r²SCAN predicts that neutral antisite Rh on the Mg sublattice in Mg3RhPd2Ga3 (P-62m) (27-site supercell) has an avg. 1NN radial relaxation around the defect (+ outward, − inward) of -0.093 angstrom and a maximum displacement of a host atom from its unrelaxed position of 0.363 angstrom.

r²SCAN predicts that a neutral Y-site vacancy (15-fold site) in Y5Sb3 (P63/mcm) (32-site supercell) has an avg. 1NN radial relaxation around the defect (+ outward, − inward) of -0.013 angstrom and a maximum displacement of a host atom from its unrelaxed position of 0.124 angstrom.

r²SCAN+D3(BJ) predicts that a neutral Sn vacancy (site 2 of 2) in TaSn4Se10 (P-3m1) (45-atom cell) has an avg. 1NN radial relaxation around the defect (+ outward, − inward) of -0.254 angstrom.

HSE06 predicts that a neutral S vacancy in Cs3PS3 (R3m) (28-atom cell) has an avg. 1NN radial relaxation around the defect (+ outward, − inward) of -0.197 angstrom and a maximum displacement of a host atom from its unrelaxed position of 0.288 angstrom.

r²SCAN predicts that a neutral Mo-site vacancy in VNbMo2O10 (P4mm) (28-site supercell) has an avg. 1NN radial relaxation around the defect (+ outward, − inward) of 0.170 angstrom and a maximum displacement of a host atom from its unrelaxed position of 0.335 angstrom.

r²SCAN predicts that a neutral B-site vacancy in hexagonal VB2 (24-site supercell) has an avg. 1NN radial relaxation around the defect (+ outward, − inward) of -0.044 angstrom and a maximum displacement of a host atom from its unrelaxed position of 0.044 angstrom.

r²SCAN gives a neutral Hf-site vacancy (16-fold site) in Hf3Pd2Al7 (C2/m) (36-site supercell) an avg. 1NN radial relaxation around the defect (+ outward, − inward) of 0.041 angstrom and a maximum displacement of a host atom from its unrelaxed position of 0.340 angstrom.

r²SCAN gives a neutral H-site vacancy in Rb2KCoH6 (Fm-3m) (40-site supercell) an avg. 1NN radial relaxation around the defect (+ outward, − inward) of 0.049 angstrom and a maximum displacement of a host atom from its unrelaxed position of 0.135 angstrom.

r²SCAN gives a neutral W-site vacancy in Nb6WRh (I4/mmm) (32-site supercell) an avg. 1NN radial relaxation around the defect (+ outward, − inward) of -0.032 angstrom and a maximum displacement of a host atom from its unrelaxed position of 0.036 angstrom.

r²SCAN predicts that a neutral In vacancy (site 5 of 8) in In8N7As (Pm) (32-atom cell) (remark: doubtful: the cell, or its vacuum, may be too small for this result) has an avg. 1NN radial relaxation around the defect (+ outward, − inward) of 0.734 angstrom and a maximum displacement of a host atom from its unrelaxed position of 1.092 angstrom.

r²SCAN+rVV10 gives neutral antisite W on the Se sublattice (site 5 of 6) in TaW3S2Se6 (Pm) (24-site supercell) an avg. 1NN radial relaxation around the defect (+ outward, − inward) of -0.180 angstrom and a maximum displacement of a host atom from its unrelaxed position of 0.288 angstrom.

r²SCAN predicts that neutral antisite La on the Zr sublattice in La2Zr2O5Te2 (I4/mmm) (33-site supercell) has an avg. 1NN radial relaxation around the defect (+ outward, − inward) of 0.232 angstrom and a maximum displacement of a host atom from its unrelaxed position of 0.353 angstrom.

r²SCAN predicts that a neutral Ba-site vacancy (11-fold site) in Ba2SiSSe3 (P21/m) (28-site supercell) has an avg. 1NN radial relaxation around the defect (+ outward, − inward) of 0.050 angstrom and a maximum displacement of a host atom from its unrelaxed position of 0.380 angstrom.

r²SCAN gives a neutral N vacancy in CoCN2 (P63/mmc) (32-atom cell) an avg. 1NN radial relaxation around the defect (+ outward, − inward) of -0.592 angstrom and a maximum displacement of a host atom from its unrelaxed position of 0.599 angstrom.

r²SCAN gives a neutral Sb-site vacancy (next to 2 Al and 2 Ga) in Ga4Al2P3Sb3 (Pm) (24-site supercell) an avg. 1NN radial relaxation around the defect (+ outward, − inward) of -0.248 angstrom and a maximum displacement of a host atom from its unrelaxed position of 0.344 angstrom.

r²SCAN predicts that a neutral Sn-site vacancy in Cs2SnBr4I2 (I4/mmm) (36-site supercell) has an avg. 1NN radial relaxation around the defect (+ outward, − inward) of -0.293 angstrom and a maximum displacement of a host atom from its unrelaxed position of 2.454 angstrom.

r²SCAN predicts that a neutral Pt-site vacancy in Ru2PtGa3 (P4/mmm) (24-site supercell) has an avg. 1NN radial relaxation around the defect (+ outward, − inward) of -0.018 angstrom and a maximum displacement of a host atom from its unrelaxed position of 0.037 angstrom.

r²SCAN gives neutral antisite Al on the Sb sublattice (next to 3 Al and 1 In) in In3Al4As5Sb2 (Cm) (42-site supercell) an avg. 1NN radial relaxation around the defect (+ outward, − inward) of -0.080 angstrom and a maximum displacement of a host atom from its unrelaxed position of 0.105 angstrom.

r²SCAN predicts that a neutral Zr-site vacancy in ZrAsS (C2/m) (30-site supercell) has an avg. 1NN radial relaxation around the defect (+ outward, − inward) of 0.015 angstrom and a maximum displacement of a host atom from its unrelaxed position of 0.196 angstrom.

r²SCAN predicts that neutral antisite Ni on the Ti sublattice in TiNi4Au (F-43m) (24-site supercell) has an avg. 1NN radial relaxation around the defect (+ outward, − inward) of -0.001 angstrom and a maximum displacement of a host atom from its unrelaxed position of 0.002 angstrom.

r²SCAN gives a neutral Sb-site vacancy in Cs2TiSb2 (Ibam) (30-site supercell) an avg. 1NN radial relaxation around the defect (+ outward, − inward) of 0.013 angstrom and a maximum displacement of a host atom from its unrelaxed position of 0.279 angstrom.

r²SCAN predicts that a neutral Cl vacancy in RbMgBiCl6 (P312) (27-atom cell) has an avg. 1NN radial relaxation around the defect (+ outward, − inward) of 0.104 angstrom and a maximum displacement of a host atom from its unrelaxed position of 0.513 angstrom.

r²SCAN predicts that a neutral Ta-on-Al antisite in Ba2AlTaO6 (Fm-3m) (40-atom cell) has an avg. 1NN radial relaxation around the defect (+ outward, − inward) of 0.027 angstrom and a maximum displacement of a host atom from its unrelaxed position of 0.038 angstrom.

r²SCAN gives a neutral Zr-site vacancy in Zr4Ru (I4/m) (25-site supercell) an avg. 1NN radial relaxation around the defect (+ outward, − inward) of -0.001 angstrom and a maximum displacement of a host atom from its unrelaxed position of 0.187 angstrom.

r²SCAN gives a neutral Ge-site vacancy in W2Mo2GeSi7 (P4mm) (48-site supercell) an avg. 1NN radial relaxation around the defect (+ outward, − inward) of -0.049 angstrom and a maximum displacement of a host atom from its unrelaxed position of 0.154 angstrom.

HSE06 predicts that neutral antisite Ge on the Sn sublattice in SnGe3SeTe3 (Cm) (48-site supercell) has an avg. 1NN radial relaxation around the defect (+ outward, − inward) of -0.088 angstrom and a maximum displacement of a host atom from its unrelaxed position of 0.163 angstrom.

r²SCAN predicts that a neutral Sb-on-Pd antisite (site 2 of 5) in Sc3Pd12Sb (P4/mmm) (32-atom cell) has an avg. 1NN radial relaxation around the defect (+ outward, − inward) of 0.028 angstrom and a maximum displacement of a host atom from its unrelaxed position of 0.052 angstrom.

r²SCAN gives a neutral Pd vacancy in Pd2Ag2Al (I4/mmm) (25-atom cell) an avg. 1NN radial relaxation around the defect (+ outward, − inward) of -0.034 angstrom and a maximum displacement of a host atom from its unrelaxed position of 0.054 angstrom.

r²SCAN gives neutral antisite Si on the Rh sublattice (next to 6 Rh, 2 Si and 4 Ti) in Ti2Rh5Si (Pbam) (32-site supercell) an avg. 1NN radial relaxation around the defect (+ outward, − inward) of -0.016 angstrom and a maximum displacement of a host atom from its unrelaxed position of 0.171 angstrom.

GGA-PBEsol predicts that a neutral Sr vacancy in Sr3AuIn3Ge2 (P31m) (27-atom cell) has an avg. 1NN radial relaxation around the defect (+ outward, − inward) of -0.058 angstrom and a maximum displacement of a host atom from its unrelaxed position of 0.232 angstrom.

r²SCAN gives neutral antisite Sb on the As sublattice (next to 6 Hf) in Hf3ZrSb2As2 (P3m1) (32-site supercell) an avg. 1NN radial relaxation around the defect (+ outward, − inward) of 0.149 angstrom and a maximum displacement of a host atom from its unrelaxed position of 0.154 angstrom.

GGA-PBEsol predicts that a neutral Ga-site vacancy in zinc-blende GaSb (F-43m) (32-site supercell) has an avg. 1NN radial relaxation around the defect (+ outward, − inward) of -0.391 angstrom and a maximum displacement of a host atom from its unrelaxed position of 0.391 angstrom.